film of Y$_2$O$_3$ on ML MoTe$_2$ by r²SCAN (remark: a learned potential made the glass; this method failed its lab check) => insulator density 4.997 g/cm³, relative permittivity of the insulating film at optical frequencies 3.810
amorphous Hf0.7B0.3O1.85 on monolayer WSe2 by r²SCAN (remark: a learned potential made the glass; this method failed its lab check) => insulator density 7.058 g/cm³, relative permittivity of the insulating film at optical frequencies 3.530
amorphous Si0.9Ta0.1O1.76N0.2 on 4H-SiC by r²SCAN (remark: a learned potential made the glass) => insulator density 2.777 g/cm³, relative permittivity of the insulating film at optical frequencies 2.372
film of SnO$_2$ on ML WS$_2$ by r²SCAN (remark: a learned potential made the glass; this method failed its lab check) => insulator density 6.070 g/cm³, relative permittivity of the insulating film at optical frequencies 4.115
film of Al$_{0.6}$Hf$_{0.4}$O$_{1.7}$ on SiGe by r²SCAN (remark: a learned potential made the glass; this method failed its lab check) => insulator density 5.740 g/cm³, relative permittivity of the insulating film at optical frequencies 3.253
film of Er$_{0.5}$Mg$_{0.5}$O$_{0.91}$N$_{0.23}$ on ML WSe$_2$ by r²SCAN (remark: a learned potential made the glass; this method failed its lab check) => insulator density 6.440 g/cm³, relative permittivity of the insulating film at optical frequencies 3.927
film of Hf$_{0.8}$La$_{0.2}$O$_{1.9}$ on Si$_3$Ge by r²SCAN (remark: a learned potential made the glass; this method failed its lab check) => insulator density 8.178 g/cm³, relative permittivity of the insulating film at optical frequencies 4.008
film of Si$_{0.9}$Al$_{0.1}$O$_{1.95}$ on ML WS$_2$ by r²SCAN (remark: a learned potential made the glass; this method failed its lab check) => insulator density 2.259 g/cm³, relative permittivity of the insulating film at optical frequencies 2.162
film of Ga$_2$O$_3$ on ML MoSe$_2$ by r²SCAN (remark: a learned potential made the glass; this method failed its lab check) => insulator density 4.987 g/cm³, relative permittivity of the insulating film at optical frequencies 3.396
film of LuPrO$_3$ on ML WS$_2$ by r²SCAN (remark: a learned potential made the glass; this method failed its lab check) => insulator density 7.798 g/cm³, relative permittivity of the insulating film at optical frequencies 3.979
film of Si$_{0.4}$Hf$_{0.6}$O$_2$ on GaP by r²SCAN (remark: a learned potential made the glass; this method failed its lab check) => insulator density 5.675 g/cm³, relative permittivity of the insulating film at optical frequencies 3.046
amorphous Hf0.6B0.4O1.8 on InGaAs2 by r²SCAN (remark: a learned potential made the glass; this method failed its lab check) => insulator density 6.432 g/cm³, relative permittivity of the insulating film at optical frequencies 3.334
amorphous ErLaO3 on Si by r²SCAN (remark: a learned potential made the glass; this method failed its lab check) => insulator density 7.226 g/cm³, relative permittivity of the insulating film at optical frequencies 3.984
amorphous Mg0.9Nb0.1O1.15 on GaN by r²SCAN (remark: a learned potential made the glass) => insulator density 3.254 g/cm³, relative permittivity of the insulating film at optical frequencies 3.134
film of Hf$_{0.5}$Si$_{0.5}$O$_{1.45}$N$_{0.36}$ on Si by r²SCAN (remark: a learned potential made the glass; this method failed its lab check) => insulator density 5.659 g/cm³, relative permittivity of the insulating film at optical frequencies 3.457
film of Si$_{0.7}$Al$_{0.3}$O$_{1.13}$N$_{0.48}$ on GaN by r²SCAN (remark: a learned potential made the glass) => insulator density 2.462 g/cm³, relative permittivity of the insulating film at optical frequencies 2.621